DFT results

Crystal & Symmetry & System & Method & Result \\
\hline
hanawaltite (Hg7O3Cl2) & - & - & HSE06 & maximum distance from O to its first-shell neighbors 2.333 angstrom \\
C15H26O3S & P1 & at p = 0.5 GPa & rVV10 & maximum distance from O to its first-shell neighbors 1.552 angstrom; volume strain εV -3.240 % \\
B-ditantalum pentoxide & C2/c & ε_biax = +2% in the (100) plane & HSE06 & maximum distance from O to its first-shell neighbors 2.207 angstrom; strain component in the direction normal to (100) -0.989 % \\
lanthanum sesquioxide (La2O3) & Pnma & ε_biax = -0.5% in the (100) plane & r²SCAN & maximum distance from O to its first-shell neighbors 2.773 angstrom; strain component in the direction normal to (100) 0.442 % \\
FeC4O4 & Ibam & - & r2SCAN+rVV10 & maximum distance from O to its first-shell neighbors 1.152 angstrom \\
C6H7N3OS & P21/c & at p = 4 GPa & HSE06+D3 & maximum distance from O to its first-shell neighbors 1.253 angstrom; volume strain εV -17.43 % \\
strontium pyrotantalate (Sr2Ta2O7) & Cmc21 & under uniaxial strain of -0.75% in the [010] direction & r²SCAN & maximum distance from O to its first-shell neighbors 2.175 angstrom; mean strain normal to the load axis 0.113 % \\
XeC2O4F2 & C2/m & at p = 1.5 GPa & rVV10 & maximum distance from O to its first-shell neighbors 1.172 angstrom; volume strain εV -9.041 % \\